DFT results

r2SCAN+U predicts that CuCoCrO4 (P4122) has a quadrupole coupling size (Co) of 5.25 MHz, a highest NQR line (Co) of 1.03 MHz, a field gradient Vzz (Cr) of -1.30 ×10²¹ V/m², a field gradient's asymmetry (Cr) of 0.05, a quadrupole coupling size (Cr) of 4.70 MHz and a highest NQR line (Cr) of 2.35 MHz. r2SCAN+rVV10 gives Ba2ZrSe2S2 (I4/mmm) a quadrupole coupling size (S) of 0.912 MHz and a highest NQR line (S) of 0.522 MHz. DFT-r2SCAN gives Mn4Pd4Pt5 (I4/m, No. 87) a quadrupole coupling size (Pd) of 39.4 MHz and a highest NQR line (Pd) of 10.7 MHz. r2SCAN+rVV10 predicts that GeBi2Po4 (R-3m, No. 166) has a quadrupole coupling size (Bi) of 37.1 MHz and a highest NQR line (Bi) of 6.19 MHz. DFT-r2SCAN predicts that HfNbB4 (P6/mmm) has a quadrupole coupling size (Nb) of 19.7 MHz, a highest NQR line (Nb) of 3.29 MHz, a field gradient Vzz (B) of 0.04 ×10²¹ V/m², a field gradient's asymmetry (B) of 0.00, a quadrupole coupling size (B) of 0.043 MHz and a highest NQR line (B) of 0.022 MHz. DFT-r2SCAN predicts that ScZrCu4Al2 (P4/mmm, No. 123) has a quadrupole coupling size (Zr) of 5.39 MHz, a highest NQR line (Zr) of 1.62 MHz, a field gradient Vzz (Cu) of 0.73 ×10²¹ V/m², a field gradient's asymmetry (Cu) of 0.83, a quadrupole coupling size (Cu) of 3.88 MHz and a highest NQR line (Cu) of 2.15 MHz. DFT-r2SCAN gives BiGeSbO6 (P-31c, No. 163) a quadrupole coupling size (Ge) of 7.01 MHz, a highest NQR line (Ge) of 1.17 MHz, a field gradient Vzz (Sb) of 5.51 ×10²¹ V/m², a field gradient's asymmetry (Sb) of 0.00, a quadrupole coupling size (Sb) of 72.3 MHz and a highest NQR line (Sb) of 21.7 MHz. r2SCAN+U predicts that LuMnF5 (C2/c, No. 15) has a quadrupole coupling size (Mn) of 52.1 MHz and a highest NQR line (Mn) of 15.5 MHz. r2SCAN+rVV10 predicts that C12H11BrO4S (P-1, No. 2) has a quadrupole coupling size (Br) of 545 MHz and a highest NQR line (Br) of 273 MHz. r2SCAN+U+rVV10 gives CsCo2AsBr8 (R-3) a quadrupole coupling size (Co) of 10.3 MHz, a highest NQR line (Co) of 2.20 MHz, a field gradient Vzz (As) of 0.136 ×10²¹ V/m², a field gradient's asymmetry (As) of 0.00, a quadrupole coupling size (As) of 1.02 MHz and a highest NQR line (As) of 0.511 MHz. DFT-r2SCAN gives antiferrodistortive EuTiO3 a quadrupole coupling size (Ti) of 0.872 MHz and a highest NQR line (Ti) of 0.187 MHz. DFT-r2SCAN gives TiNbMn2 (P4/mmm, No. 123) a quadrupole coupling size (Nb) of 2.25 MHz, a highest NQR line (Nb) of 0.376 MHz, a field gradient Vzz (Mn) of -0.15 ×10²¹ V/m², a field gradient's asymmetry (Mn) of 0.00, a quadrupole coupling size (Mn) of 1.22 MHz and a highest NQR line (Mn) of 0.367 MHz. r2SCAN+U predicts that CaNiO3 (P63/mmc) has a quadrupole coupling size (Ni) of 6.24 MHz, a highest NQR line (Ni) of 3.12 MHz, a field gradient Vzz (O) of -12.3 ×10²¹ V/m², a field gradient's asymmetry (O) of 0.04, a quadrupole coupling size (O) of 7.59 MHz and a highest NQR line (O) of 2.28 MHz. r2SCAN+rVV10 predicts that Cs2MgPu2Se6 (C2/m, No. 12) has a quadrupole coupling size (Mg) of 0.491 MHz and a highest NQR line (Mg) of 0.133 MHz. r2SCAN+rVV10 gives Y3Bi2S (P-3m1, No. 164) a quadrupole coupling size (S) of 4.78 MHz and a highest NQR line (S) of 2.39 MHz. DFT-r2SCAN gives Pu2AsO2 (P-3m1, No. 164) a quadrupole coupling size (O) of 0.868 MHz and a highest NQR line (O) of 0.254 MHz. DFT-r2SCAN predicts that Ba2Ti2Fe2As4O (I4/mmm, No. 139) has a quadrupole coupling size (Ti) of 45.5 MHz, a highest NQR line (Ti) of 9.72 MHz, a field gradient Vzz (Fe) of 2.21 ×10²¹ V/m², a field gradient's asymmetry (Fe) of 0.90, a field gradient Vzz (O) of -0.65 ×10²¹ V/m² and a field gradient's asymmetry (O) of 0.09. DFT-r2SCAN predicts that SrCu3Zn (Imma, No. 74) has a quadrupole coupling size (Zn) of 21.9 MHz and a highest NQR line (Zn) of 6.55 MHz. DFT-r2SCAN gives Na2Cu2PuSe4 (C2/m, No. 12) a quadrupole coupling size (Cu) of 6.09 MHz and a highest NQR line (Cu) of 3.27 MHz. r2SCAN+rVV10 gives ordered Sr0.5Ca0.5Te (P4/mmm, No. 123) a quadrupole coupling size (Ca) of 0.033 MHz and a highest NQR line (Ca) of 0.007 MHz. r2SCAN+U gives Ca2CoTiO6 (P2_1/c, No. 14) a quadrupole coupling size (Co) of 135 MHz, a highest NQR line (Co) of 28.7 MHz, a field gradient Vzz (Ti) of 0.40 ×10²¹ V/m², a field gradient's asymmetry (Ti) of 0.31, a quadrupole coupling size (Ti) of 2.41 MHz and a highest NQR line (Ti) of 0.510 MHz. DFT-r2SCAN predicts that Sr2CaCu9 (R-3m, No. 166) has a quadrupole coupling size (Ca) of 3.29 MHz and a highest NQR line (Ca) of 0.705 MHz. DFT-r2SCAN predicts that NiPdSn4 (P4/mmm) has a quadrupole coupling size (Pd) of 11.3 MHz, a highest NQR line (Pd) of 3.38 MHz, a field gradient Vzz (Sn) of -1.51 ×10²¹ V/m² and a field gradient's asymmetry (Sn) of 0.93. DFT-r2SCAN gives HoMnGe (Pnma, No. 62) a quadrupole coupling size (Ge) of 24.1 MHz and a highest NQR line (Ge) of 4.00 MHz.